Simulation summary

| crystal | case | theory | remark | result |
|---|---|---|---|---|
| reaction Ir(MeCp)(chd)* + O* → Ir(cyclo[CH2CHCHCHCHCH])(MeCp)* + OH* on Ir(111) precovered with 7.4 O per nm² | 1.61 nm² cell, chd: 1,3-cyclohexadiene | harmonic transition-state theory on RPBE//rev-vdW-DF2 | an adsorbed state may be short-lived; the barrier may be too high, as the path starts above the reactants' lowest state; may be too fast, as any rise to the separated fragments isn't counted | log10 of the forward rate coefficient in s⁻¹ per surface site at 200 °C, for unit coverages of the reactants 11.1; log10 of the forward rate coefficient in s⁻¹ per surface site at 300 °C, for unit coverages of the reactants 11.6; log10 of the forward rate coefficient in s⁻¹ per surface site at 400 °C, for unit coverages of the reactants 12.0 |
| reaction Mo((CH3)3CN)2(N(CH3)2)2* + O* → Mo(CH3C(CH2)(CH3)N)((CH3)3CN)(N(CH3)2)2* + OH* on Mo(111) | - | harmonic transition-state theory on r²SCAN+rVV10//rev-vdW-DF2 | the same calculation in rev-vdW-DF2 missed its lab check on barriers | log10 of the forward rate coefficient in s⁻¹ per surface site at 200 °C, for unit coverages of the reactants 5.4; log10 of the forward rate coefficient in s⁻¹ per surface site at 300 °C, for unit coverages of the reactants 6.7; log10 of the forward rate coefficient in s⁻¹ per surface site at 400 °C, for unit coverages of the reactants 7.6; common logarithm of the rate constant of the back reaction in s⁻¹ per site, at 300 °C and unit coverages 8.6 |
| the reaction CH2CHC* → CHCHC* + H* on Si-terminated C49-TiSi2(021) (axes a < c < b) | - | harmonic transition-state theory on r²SCAN+rVV10//rev-vdW-DF2 | the same calculation in rev-vdW-DF2 missed its lab check on barriers | log10(k_1/s⁻¹), forward step, T = 200 °C 3.6; log10(k_1/s⁻¹), forward step, T = 300 °C 5.2; log10(k_1/s⁻¹), forward step, T = 400 °C 6.4; common logarithm of the rate constant of the back reaction in s⁻¹ per site, at 300 °C and unit coverages 1.9 |
| loss of one F atom from adsorbed WOF to the W(110) surface, leaving WO* and F* | - | harmonic transition-state theory on optB88-vdW//rev-vdW-DF2 | the same calculation in rev-vdW-DF2 missed its lab check on barriers | log10(k_1/s⁻¹), forward step, T = 200 °C -0.6; log10(k_1/s⁻¹), forward step, T = 300 °C 1.7; log10(k_1/s⁻¹), forward step, T = 400 °C 3.4; common logarithm of the rate constant of the back reaction in s⁻¹ per site, at 300 °C and unit coverages 11.0 |
| Mo(NH₃)Br₂* → Mo(NH₃)Br* + Br* on the Mo/N-terminated β-Mo₂N(001) surface | - | harmonic transition-state theory on rev-vdW-DF2 | this method missed its lab check on barriers | log10(k_1/s⁻¹), forward step, T = 200 °C 7.2; log10(k_1/s⁻¹), forward step, T = 300 °C 8.2; log10(k_1/s⁻¹), forward step, T = 400 °C 8.9; common logarithm of the rate constant of the back reaction in s⁻¹ per site, at 300 °C and unit coverages 7.6 |
| reaction Ir(Me-amd)(CO)2* → Ir(CO)2* + Me-amd* on Si-terminated IrSi(011) (axes b < a < c) | Me-amd: N,N'-dimethylacetamidinate | harmonic transition-state theory on RPBE//rev-vdW-DF2 | - | log10(k_1/s⁻¹), forward step, T = 200 °C 10.0; log10(k_1/s⁻¹), forward step, T = 300 °C 10.5; log10(k_1/s⁻¹), forward step, T = 400 °C 10.8; common logarithm of the rate constant of the back reaction in s⁻¹ per site, at 300 °C and unit coverages -2.0; log10 of the fraction of gas-phase collisions with the surface that lead to reaction at 300 °C 0.0 |
| *SiF₂I → *SiF₂ + *I on CoSi₂(111) (Si-terminated) | - | harmonic transition-state theory on optB88-vdW//rev-vdW-DF2 | the same calculation in rev-vdW-DF2 missed its lab check on barriers | log10(k_1/s⁻¹), forward step, T = 200 °C 11.2; log10(k_1/s⁻¹), forward step, T = 300 °C 11.4; log10(k_1/s⁻¹), forward step, T = 400 °C 11.6; common logarithm of the rate constant of the back reaction in s⁻¹ per site, at 300 °C and unit coverages 9.4 |
| the reaction Ti(NH)F* → Ti(NH)* + F* on N/Ti-terminated TiN(100) | - | harmonic transition-state theory on r²SCAN+rVV10//rev-vdW-DF2 | the same calculation in rev-vdW-DF2 missed its lab check on barriers | log10(k_1/s⁻¹), forward step, T = 200 °C -10.2; log10(k_1/s⁻¹), forward step, T = 300 °C -6.1; log10(k_1/s⁻¹), forward step, T = 400 °C -3.3; common logarithm of the rate constant of the back reaction in s⁻¹ per site, at 300 °C and unit coverages 6.3 |